Within r2SCAN+rVV10, HNMe2 adsorbed on hydroxylated MgO(111), with 13.1 bridging OH per nm² (coverage 1.09 per nm², intact) is found to have a shortest hydrogen bond (N-H···O, from the adsorbate's H to the acceptor) of 2.22 Å.